Simulation summary

formula  case  method  remark  core-level Zn 2p binding-energy shift (relative to its element's mean in the defect-free film) [eV]
amorphous gallium-zinc oxide (1:2 Ga:Zn)  Zn atom (with a share of the trapped electrons; neighbours O at 1.97, 2.09 and 2.10 Å; nearest metal Zn at 2.43 Å; 1.48 Å from the defect) at an O vacancy with one H 2.6 Å away (charge -1; as H on metal; the missing O was bonded to 4 Zn; the metals nearest to the vacant site are Zn at 1.5 Å, Zn at 1.6 Å, Zn at 1.8 Å, Zn at 2.1 Å and Zn at 3.5 Å)  r2SCAN ΔSCF  not checked against measurements; a learned potential made the glass; metals trap two of the electrons, and in HSE06 such forms are almost never as stable as charge +1; without the cell's charged background, about 0.2 eV higher per unit of positive charge  0.05
amorphous indium-zinc oxide (1:2 In:Zn)  Zn atom (neighbours O at 1.93, 1.94, 2.01 and 2.05 Å; nearest metal Zn at 2.85 Å; 2.39 Å from the defect) at interstitial H (charge +1; as a hydroxyl; nearest metals Zn at 2.4 Å, Zn at 2.4 Å, Zn at 2.5 Å, Zn at 2.6 Å and In at 2.8 Å)  HSE06 ΔSCF on r2SCAN geometries  not checked against measurements; a learned potential made the glass; without the cell's charged background, about 0.2 eV higher per unit of positive charge  0.37
amorphous Ga-Zn oxide (Ga:Zn = 1:1)  Zn atom (with a share of the trapped electrons; neighbours O at 1.96, 2.01 and 2.21 Å; nearest metal Ga at 2.38 Å; 1.82 Å from the defect) at an O vacancy with one H 4.0 Å away (charge -1; as H on metal; the missing O was bonded to 2 Ga and 2 Zn; the metals nearest to the vacant site are Ga at 1.3 Å, Zn at 1.8 Å, Zn at 2.1 Å, Zn at 3.2 Å and Zn at 3.4 Å)  r2SCAN ΔSCF  not checked against measurements; a learned potential made the glass; metals trap two of the electrons; without the cell's charged background, about 0.2 eV higher per unit of positive charge  -0.48
amorphous indium-zinc oxide (1:5 In:Zn)  Zn atom (with a share of the trapped electrons; neighbours O at 1.95 and 1.97 Å; nearest metal Zn at 2.36 Å; 2.09 Å from the defect) at an O vacancy (charge 0; the missing O was bonded to 1 In and 3 Zn; nearest metals Zn at 1.6 Å, Zn at 2.1 Å, Zn at 2.3 Å, In at 2.6 Å and Zn at 3.3 Å)  HSE06 ΔSCF on r2SCAN geometries  not checked against measurements; a learned potential made the glass  0.53